{"compound": "MgZnNF", "space_group": "P-6m2", "system": "biaxial ε∥ = -1%, (0001) plane", "method": "SevenNet-0 (machine-learned potential)", "lowest optical phonon frequency at Γ (imaginary shown as negative) [cm⁻¹]": -87.13}